Calculated properties

crystal & symmetry & functional & result \\
\hline
tetragonal Cs3Sn2I2Cl5 & #139 & r²SCAN+rVV10 & m*_DOS (electrons) 0.82 m₀; effective DOS Nc (T = 300 K) 1.9e+19 cm⁻³; spacing of the two lowest CBs 0.00 eV; effective mass of a hole (m*h) 0.26 m₀; m*_DOS,h 0.61 m₀; Nv at 300 K 1.2e+19 cm⁻³ \\
monoclinic Rb4Ge3B6O17 & #9 & r2SCAN & m*_DOS (electrons) 0.58 m₀; effective DOS Nc (T = 300 K) 1.1e+19 cm⁻³; spacing of the two lowest CBs 0.20 eV; m*_DOS,h 19 m₀; Nv at 300 K 2.2e+21 cm⁻³; energy offset between the first and second valence bands 0.00 eV \\
orthorhombic Li2SrPaCl8 & #65 & r²SCAN+rVV10 & m*_DOS (electrons) 5.3 m₀; effective DOS Nc (T = 300 K) 3.1e+20 cm⁻³; energy offset of the next same-spin conduction band 0.04 eV; opposite-spin CB edge relative to the overall CB minimum 0.42 eV; m*_DOS,h 20 m₀; Nv at 300 K 2.3e+21 cm⁻³ \\
Ca3ZnO4 & Pmn21 & r2SCAN & m*_DOS (electrons) 0.43 m₀; effective DOS Nc (T = 300 K) 7e+18 cm⁻³; spacing of the two lowest CBs 1.80 eV; effective mass of a hole (m*h) 2.2 m₀; m*_DOS,h 11 m₀; Nv at 300 K 8.7e+20 cm⁻³ \\